DFT results

According to r2SCAN+D3(BJ), the (11-20) surface of In2GaAs3 (P3m1) (6.4 Å film) has an IP of 5.20 eV.